DFT results

crystal	space group	system	functional	ε_∞ used in AMSET
Ba3Al2Sb4	Pnnm	temperature: 900, bands: hse06, carriers: holes, doping: 19	perturbation theory (r2SCAN)	10.0